First-principles data

1. Cl-covered bcc W(100) (3.7 Cl/nm², random deposition followed by annealing), mean of 2 samples, 161 Å² surface cell: r2SCAN meta-GGA (remark: not checked against measurements; the bare face reconstructs in this cell) share of surface-reflected electrons that conserve k∥ 0.63, interband reflection probability of electrons 0.34
2. atomic chlorine on the aluminum-terminated (100) facet of the CuAl₂ θ phase (one adatom per cell), cut with its top layer 1.09 Å above the next (Al) layer, 115 Å² surface cell: r2SCAN meta-GGA (remark: not checked against measurements; the bare face reconstructs in this cell; includes a change of the whole surface's reconstruction) share of surface-reflected electrons that conserve k∥ 0.69, interband reflection probability of electrons 0.26
3. F adatom on bcc Mo(211), one per surface cell, 146 Å² surface cell: r2SCAN meta-GGA (remark: not checked against measurements) share of surface-reflected electrons that conserve k∥ 0.86, interband reflection probability of electrons 0.21
4. hcp Ru(10-10) roughened by 0.5 monolayer of its own atoms on random lattice sites and then with 7.6 O atoms per nm², deposited at random and annealed, mean of 2 samples, cut with its top layer 0.78 Å above the next, 92 Å² surface cell: r2SCAN meta-GGA (remark: not checked against measurements) share of surface-reflected electrons that conserve k∥ 0.30, interband reflection probability of electrons 0.58
5. Ta adatom on Si-terminated CoSi₂(111) (fluorite structure), one per surface cell, cut with its top layer 0.77 Å above the next (Co) layer, 147 Å² surface cell: r2SCAN meta-GGA (remark: not checked against measurements) share of surface-reflected electrons that conserve k∥ 0.60, interband reflection probability of electrons 0.45
6. Al-terminated CsCl-type RuAl(100) roughened by 0.5 monolayer of its own atoms on random lattice sites, mean of 2 samples, 142 Å² surface cell: r2SCAN meta-GGA (remark: not checked against measurements; a wider cell would probably scatter more) share of surface-reflected electrons that conserve k∥ 0.45, interband reflection probability of electrons 0.31
7. single Ru atom adsorbed on the fcc Ir(100) surface in each periodic cell, 118 Å² surface cell: r2SCAN meta-GGA (remark: not checked against measurements) share of surface-reflected electrons that conserve k∥ 0.67, interband reflection probability of electrons 0.30
8. Al-terminated CsCl-type NiAl(100) roughened by 0.25 monolayer of its own atoms on random lattice sites, mean of 2 samples, 131 Å² surface cell: r2SCAN meta-GGA (remark: not checked against measurements) share of surface-reflected electrons that conserve k∥ 0.19, interband reflection probability of electrons 0.16